F-43m InP(110) on P3121 BaZnO2(01-12) by r2SCAN+rVV10 with HSE06 band edges → VBO (InP relative to BaZnO₂) 1.29 eV, CBO (InP relative to BaZnO₂) -1.31 eV
Pa2VS6 (C2/m) by r2SCAN+rVV10 → atomic volume 20.2 Å³/atom
rhombohedral MgCN₂(112̄0)/triclinic CaGe₂O₅(101̄) interface, lattice match 2 by r2SCAN+rVV10 → work of separation 1.18 J/m², minimum interfacial distance 1.99 angstrom, interface dipole barrier 0.281 eV
Au(111)/molybdite-type MoO₃(100) by r2SCAN+rVV10 (remark: this method failed a lab check: a work of adhesion's change between two substrates) → work of separation 0.400 J/m², W_ad (capped at 2γ_metal) 0.400 J/m², contact angle 132 °